Computed values

r2SCAN+rVV10 predicts that isolated Ca atom on defective free-standing ML 1T-PtS2 (one V_S, upper S sublayer) (remark: this method missed its lab check) has a binding energy (at its deepest site, against the free atom, positive if bound) of 4.58 eV, an energy relative to the free atom (at the transition state for passing through) of -1.93 eV, an energy relative to bulk Ca (at its deepest site) of -2.34 eV, an energy relative to bulk Ca (at the transition state for passing through) of 0.31 eV, an energy relative to an adatom on the pristine sheet (at its deepest site) of -1.47 eV and an energy relative to an adatom on the pristine sheet (at the transition state for passing through) of 1.18 eV.
G0W0@ωB97X-D3(BJ)//ωB97X-D3(BJ) gives gaseous Mo(C2H4)(CO)2 (name: dicarbonyl(ethylene)molybdenum) (remark: not checked against measurements) a binding energy of occupied level 7 (counted from the highest, with levels of like energy grouped) of 14.1 eV, a binding energy of occupied level 8 (counted from the highest, with levels of like energy grouped) of 14.3 eV, a binding energy of occupied level 9 (counted from the highest, with levels of like energy grouped) of 14.6 eV, a binding energy of occupied level 10 (counted from the highest, with levels of like energy grouped) of 14.9 eV, a binding energy of occupied level 11 (counted from the highest, with levels of like energy grouped) of 15.9 eV and a binding energy of occupied level 12 (counted from the highest, with levels of like energy grouped) of 17.6 eV.
r2SCAN+rVV10//rev-vdW-DF2 predicts that an adsorbed I atom on the Si-terminated NbSi2(10-12) surface precovered with 6.5 Br atoms/nm² (slab area 1.53 × 10⁻¹⁴ cm² per cell) (remark: the same calculation in rev-vdW-DF2 missed its lab check on clean surfaces; the surface itself rearranges) has an adsorption energy (negative if bound) of -1.91 eV and a change in adsorption energy from the clean surface (positive if weaker) of 0.97 eV.
r2SCAN + one-dimensional multiphonon theory with HSE06 coupling predicts that a vacant Ti site in anatase (TiO2) (N↑ − N↓ equivalent to 1 μB at q = -1 and 0 μB at q = -2, higher-lying local minimum at q = -2) (remark: one charge is never the lowest (negative U); such values missed their lab check badly, and real capture can be far faster) has a direct multiphonon capture cross-section at 300 K (electron capture at charge -1) of 1.5e-16 cm².
r2SCAN+rVV10 gives the polar Pca2₁ phase of Hf0.5Zr0.5O2 with 12.5 cat.% Sc and 6.25 cat.% Mo (σ = 0, single SQS configuration, Hf13Zr13Sc4Mo2O64) an effective coordination number of Sc of 6.4, a mean bond length of Sc of 2.149 Å, an effective coordination number of Hf of 6.7, a mean bond length of Hf of 2.127 Å, an effective coordination number of Zr of 6.6 and a mean bond length of Zr of 2.137 Å.
r2SCAN molecular dynamics predicts that the recoil ejection of SiO from the surface of H-terminated Si0.5Ge0.5(100)-(2×1), one H per dimer atom, with added O at 19.6 nm⁻² (kick along the outward normal to the group SiO as a whole with ligands that it shared with its neighbours, which has 2 Si-O, 1 Si-Ge and 1 O-Si bonds to the surface and whose Si lies 4.75 Å below the highest atom, 1.22 nm² cell at 0 K, one trajectory after a recoil of 16.37 eV) (remark: may be off, as the trajectory didn't conserve energy well) has a force pulling the SiO back (at 6.51 fs) of 8.91 eV/Å, a force pulling the SiO back (at 13.8 fs) of 9.06 eV/Å, a force pulling the SiO back (at 22.59 fs) of 6.34 eV/Å, a force pulling the SiO back (at 36.09 fs) of 3.53 eV/Å, a force pulling the SiO back (at 54.09 fs) of 2.50 eV/Å and a force pulling the SiO back (at 87.09 fs) of -0.54 eV/Å.
r2SCAN+rVV10//rev-vdW-DF2 predicts that the reaction CuO(Cp)* → CuO* + (Cp)* on Cu(111) (remark: the same calculation in rev-vdW-DF2 missed its lab check) has an activation barrier from the adsorbed reactant of 0.59 eV.
r2SCAN+rVV10 predicts that (Mg, W)-codoped w-AlN with Mg on 12.5% and W on 4.17% of cation sites (σ = 0, single SQS configuration, Al40Mg6W2N48) has a mean Bader charge of Mg of 1.70 e.
r2SCAN+rVV10 gives the reaction As-Se + HF → As-F + H-Se of one molecule with one As-Se bond in non-crystalline As2Se3 (for cleavage of one 2.49 Å bond selected for a low transition-state energy, where the attacked As has 3 Se neighbors and the departing Se has 2 As neighbors, with an As–Se–As angle of 90°) (remark: barely checked against measurements; a learned potential made the glass; probably about 0.2 eV too low, to judge by coupled cluster on molecules) a transition-state energy (relative to the free gas and the empty glass) of 0.48 eV and an activation barrier (from the molecule's lowest state beside the bond) of 0.82 eV.
HSE06 on r2SCAN geometries gives an O atom (bonded to 2 In and 2 Zn; 2.67 Å from the defect) at an O vacancy holding two H (charge +2; as one H on metal and a hydroxyl; the missing O was bonded to 2 In and 1 Zn; nearest metals In at 1.8 Å, Zn at 2.5 Å, Zn at 2.7 Å, In at 2.8 Å and Zn at 3.2 Å) in amorphous In-Ga-Zn oxide (In:Ga:Zn = 2:1:2) (remark: such values missed their lab check; a learned potential made the glass; the structure isn't a minimum in HSE06; includes a lasting rearrangement of the glass) a quadrupole coupling C_Q of ¹⁷O of 2.67 MHz.
r2SCAN ΔSCF on r2SCAN+rVV10 geometries gives an F atom (bonded to P of the surface) of reacted SF6 (split into F3S (with no bond to the surface), 2 × F (on In) and F (on P)) on clean InP(110) slab (adsorbed at an areal density of 0.68/nm²) (remark: its lab check passed, but had no case like this; other products may be lower) a core-level F 1s binding energy (from the vacuum level of the adsorbate-free surface, calibrated to one measured line) of 690.82 eV.
r2SCAN+rVV10 gives an F atom (in a molecule with no bond to the surface; bonded to C; F-C 1.31 Å; one of 4 alike) of intact adsorbed hexafluorobutadiene on amorphous Al2O3 surface with OH at an areal density of 7.2 nm⁻² (adsorbed at an areal density of 0.90/nm²) (remark: one small patch, and a learned potential made the glass; the surface is metastable, as it has a lower form) a height above the adsorbate-free surface's top heavy atom of -1.1 Å.
HSE06 on r2SCAN geometries predicts that an O atom (bonded to 3 In; 3.55 Å from the defect) at interstitial H (charge -1; as a hydroxyl; nearest metals Zn at 2.4 Å, Ga at 2.4 Å, Ga at 2.5 Å, Ga at 2.7 Å and In at 2.9 Å) in a-InGaZnO (In:Ga:Zn = 3:2:1) (remark: such values missed their lab check; a learned potential made the glass; metals trap two of the electrons, and in HSE06 such forms are almost never as stable as charge +1; includes a lasting rearrangement of the glass) has a quadrupole coupling C_Q of ¹⁷O of 4.08 MHz.
DFT (r2SCAN) predicts that an excess Au atom in non-crystalline La2O3 (net charge +1, mean of the cells) (remark: not checked against measurements; a learned potential made the glass) has a barrier to migrate 10 Å from its lowest site of 2.82 eV.
harmonic transition-state theory on rev-vdW-DF2 gives the dissociation of adsorbed SiH3Br into adsorbed SiH2Br and H on Si/Ti-terminated C54 TiSi2(131) (a < b < c setting) (remark: this method missed its lab check on barriers; it probably has a faster way to split) a log10 of the forward rate constant in s⁻¹ (200 °C) of 13.0, a log10 of the forward rate constant in s⁻¹ (300 °C) of 13.1, a log10 of the forward rate constant in s⁻¹ (400 °C) of 13.1, a log10 of the backward rate constant in s⁻¹ (300 °C, per site at unit coverages) of 10.0 and a log10 of the reaction probability per collision from the gas (300 °C) of 0.0.
rev-vdW-DF2 on r2SCAN+rVV10 geometries predicts that the reaction Ga-O + H2 → Ga-H + H-O of one molecule with one Ga-O bond in non-crystalline Ga2O3 (lowest among the bonds of this kind examined) (remark: the same calculation in r2SCAN+rVV10 missed its lab check on reaction energies; a learned potential made the glass; the search is unsure in glasses with a metal; reducing the cations instead may be far more favourable; the attacked bond doesn't fully break) has a reaction energy (from the free gas and the empty glass, negative if favourable) of -0.52 eV.
RPBE//rev-vdW-DF2 gives the C adatom on Al/Co-terminated CoAl(110) at an initial I coverage of 3.3 nm⁻² (slab area 0.91 × 10⁻¹⁴ cm² per cell) (remark: the same calculation in rev-vdW-DF2 missed its lab check on clean surfaces) a formation energy (against CH4(g) and H2(g)) of 2.04 eV and a change in adsorption energy from the clean surface (positive if weaker) of 0.09 eV.
B3LYP-D4/C-PCM gives the second transition state in the aqueous cleavage of the Si-O bond of Si(OH)3-OB(OH)3⁻ (a cluster model of borosilicate glass) by HF2⁻ with NH4⁺ (3 further explicit waters, etchant at 1 mol/L, its parts already together, associative path; at this point: H transfer) a Si-O distance (bond to the leaving group) of 1.763 Å and a magnitude of the imaginary frequency of 388 cm-1.
binary-encounter-Bethe (BEB) theory on G0W0 levels//ωB97X-D3(BJ) predicts that gaseous HfF3(NMe2) (name: (dimethylamido)trifluorohafnium) (remark: not checked against measurements) has a peak total electron-impact ionization cross section of 15.2 Å² and an electron energy at the peak of the ionization cross section of 91 eV.
HSE06 ΔSCF on r2SCAN+rVV10 geometries gives an F atom (bonded to Zn of the surface) of reacted ClF3 (split into ClF2 (on O and Zn) and F (on Zn)) on fluorinated ZnO(10-10) surface of wurtzite, 11.9 F per nm² (adsorbed at an areal density of 0.75/nm²) (remark: its lab check passed, but had no case like this; the surface is metastable, as it has a lower form; other products may be lower) a core-level F 1s binding energy (from the vacuum level of the adsorbate-free surface, calibrated to one measured line) of 690.14 eV.
r2SCAN+rVV10 predicts that the (0001) surface of AlN, three quarters of its topmost aluminum atoms capped by OH and the remainder by H2O, following adsorption of 4.0 HF per square nanometer (periodic surface cell, 1.00 nm² in area) (remark: a rebuilt layer, which a real surface needn't reach; the polar slab has an unscreened field; the starting surface has a lower form) has a shift of the vacuum level from the unmodified surface (against the potential deep in the slab) of 0.73 eV.
r2SCAN+rVV10 gives SiH2Cl2 adsorbed on GaN(0001) with 3/4 ML F (three F per four top Ga atoms) (undissociated, 0.95 molecules/nm²) (remark: the slab has an unscreened polarization field; at best metastable, as a reacted form is lower in r2SCAN+rVV10; a bond of the surface opens) a deformation energy of the surface of 2.75 eV, a deformation energy of the adsorbate of 2.57 eV, an interaction energy of the deformed adsorbate and surface of -6.73 eV, a nonlocal dispersion term of the adsorption energy of -0.39 eV, a zero-point energy change on adsorption of 0.05 eV and a highest harmonic wavenumber of the adsorbate of 2356 cm-1.
DFT (r2SCAN) predicts that an O vacancy occupied by a single H atom in amorphous Al-Sn-Zn-O (Al:Sn:Zn = 1:2:4) (remark: a learned potential made the glass; not checked against measurements) has a standard deviation over sites of the reaction energy per H of filling the vacancy from H2 gas (charge 0 when empty and +1 when filled, Fermi level at the conduction band minimum) of 0.49 eV and a standard deviation over sites of the reaction energy per H of filling the vacancy from H2 gas (charge +2 when empty and +1 when filled, Fermi level at the conduction band minimum) of 0.29 eV.
DFT (r2SCAN) predicts that Ba on Ta's site in ferroelectric LiTaO3 in R3c has a Bader charge of the Ba atom (defect charge +3) of 1.64 e, a Bader charge of the Ba atom (defect charge +1) of 1.61 e, a Bader charge of the Ba atom (defect charge -1) of 1.57 e and a Bader charge of the Ba atom (defect charge -3) of 1.53 e.
DFT (r2SCAN) predicts that an O atom (bonded to 1 In and 2 Ga; 3.83 Å from the defect) at an O vacancy (charge +2; the missing O was bonded to 1 In and 2 Ga; nearest metals Ga at 1.7 Å, Ga at 2.0 Å, In at 2.5 Å, Ga at 3.0 Å and Ga at 3.0 Å) in amorphous In-Ga oxide (In:Ga = 1:2) (remark: not checked against measurements; a learned potential made the glass; without the cell's charged background, about 0.2 eV higher per unit of positive charge; with the core hole its sign may differ) has an initial-state O 1s binding-energy shift (relative to its element's mean in the defect-free film) of 0.06 eV and an initial-state O 1s binding-energy shift (relative to the same atom without the defect) of 0.68 eV.
r2SCAN molecular dynamics gives one impact of a neutral 25 eV Ar atom on initially clean buckled-dimer Si(100)-p(2×2) with 8.5 F atoms added per nm² (impinging along the normal, aimed 0.1 Å from the highest Si, with the line 0.78 Å from an F atom 1.4 Å over the top and 0.10 Å from an Si atom in the top level, surface at 0 K, depths below the host's highest atom (above it negative)) (remark: one trajectory, not a mean) a distance from the projectile to its nearest atom (at 1.2 fs) of 3.22 Å, a distance from the projectile to its nearest atom (at 7.1 fs) of 2.59 Å, a distance from the projectile to its nearest atom (at 13 fs) of 2.01 Å, a distance from the projectile to its nearest atom (at 20.4 fs) of 1.63 Å, a distance from the projectile to its nearest atom (at 30.6 fs) of 1.95 Å and a distance from the projectile to its nearest atom (at 52.7 fs) of 2.21 Å.
HSE06-D3(BJ)//r2SCAN+rVV10 predicts that the etch step *La + *OH + HBr(g) → *La-Br + H2O(g) (HBr turning OH into H2O; once the site has reacted with 1 HBr) on bare (0001) surface of hexagonal La2O3 (simulation box with 1.20 nm² in-plane area) (remark: not checked against measurements) has a reaction energy (from the separated reactants to the separated products) of -0.85 eV.
DFT (r2SCAN) predicts that an O atom (bonded to 2 In and 2 Zn; to 1 In and 2 Zn without the defect; 3.96 Å from the defect) at an O vacancy holding one H (charge +1; as H on metal; the missing O was bonded to 4 In; nearest metals In at 2.0 Å, In at 2.3 Å, In at 2.5 Å, In at 2.9 Å and Zn at 3.4 Å) in amorphous In-Zn-O with In:Zn = 5:1 (remark: such values missed their lab check; a learned potential made the glass) has a quadrupole coupling C_Q of ¹⁷O of -1.38 MHz and a field-gradient asymmetry η of 0.76.
r2SCAN molecular dynamics gives a recoiling N atom in BN (h-BN structure, bonded to 3 B, 192-atom cell, 0 K, r2SCAN+rVV10 lattice parameters, PKA direction [0 -1 1 0.32] in four-index notation, 63° off-bond, 1.2 Å impact parameter on the B atom 2.6 Å ahead) a farthest excursion of the struck atom (after a recoil of 11.9 eV) of 1.24 Å, a farthest excursion of the struck atom (after a recoil of 14.3 eV) of 1.45 Å, a farthest excursion of the struck atom (after a recoil of 17.2 eV) of 1.70 Å, a farthest excursion of the struck atom (after a recoil of 20.6 eV) of 2.00 Å, a farthest excursion of the struck atom (after a recoil of 22.6 eV) of 2.28 Å and a farthest excursion of the struck atom (after a recoil of 24.8 eV) of 4.14 Å.
RPBE//rev-vdW-DF2 predicts that the reaction Ti(N(CH3)2)2Cl2(g) + NH3(g) → TiN(s) + 3/2 HN(CH3)2(g) + 1/2 CH3NCH2(g) + 2 HCl(g) (remark: this method missed its lab check, putting depositions too far uphill) has an electronic reaction energy of 1.68 eV, a reaction free energy with each gas at 1 bar (200 °C) of 0.27 eV, a reaction free energy with each gas at 1 bar (300 °C) of 0.03 eV and a reaction free energy with each gas at 1 bar (400 °C) of -0.20 eV.
HISS + transition-state theory with a kT/h prefactor gives an O vacancy near the HfO2/SiO2/Si0.75Ge0.25(001) interface (Si0.75Ge0.25 strained to Si) (0.7 Å into the amorphous SiO2 from interface 1, the upper (001) face of Si0.75Ge0.25 against SiO2, total charge 0, reaction: Si-Si + HF → Si-F + H-Si) (remark: one path at one site in one model; the products have a lower arrangement; not checked against measurements) a log10 of the zero-point-corrected reverse rate per second (at 125 °C) of -24.8 and a log10 of the zero-point-corrected reverse rate per second (at 400 °C) of -9.2.
rev-vdW-DF2 on r2SCAN+rVV10 geometries gives the reaction Si-O + NH3 → Si-NH2 + H-O of one molecule with one Si-O bond in non-crystalline HfSiO4 (attack at Si 4-fold coordinated by O, leaving O linked to 1 Si and 1 Hf with a 103° bond angle, one 1.59 Å bond chosen for low product energy) (remark: not checked against measurements; a learned potential made the glass; the search is unsure in glasses with a metal) an energy of the molecule beside the bond before it reacts (relative to the free gas and the empty glass) of -0.34 eV.